According to DFT (PBEsol), vacancy-ordered double perovskite Rb2WCl6 (space group Fm-3m) has a Poisson's ratio (Hill average) of 0.278, a longitudinal speed of sound in a polycrystal of 2.523 km/s, a transverse speed of sound in a polycrystal of 1.399 km/s and an elastic Debye temperature of 155.6 K.
At the HSE06 hybrid DFT level, Sr8RuRh3 (space group Pm-3m) shows a Poisson's ratio (Hill average) of 0.348, a longitudinal speed of sound in a polycrystal of 3.166 km/s, a transverse speed of sound in a polycrystal of 1.530 km/s and an elastic Debye temperature of 160.4 K.
According to HSE06 hybrid DFT, cubic La₂PdCu (space group Fm3̄m, no. 225) has a Poisson's ratio (Hill average) of 0.361, a longitudinal speed of sound in a polycrystal of 3.400 km/s, a transverse speed of sound in a polycrystal of 1.583 km/s and an elastic Debye temperature of 181.6 K.
At the DFT (PBEsol) level, monoclinic Zn₂CoNi (space group C2/m, no. 12) shows a Poisson's ratio (Hill average) of 0.336, a longitudinal speed of sound in a polycrystal of 5.251 km/s, a transverse speed of sound in a polycrystal of 2.608 km/s and an elastic Debye temperature of 384.8 K.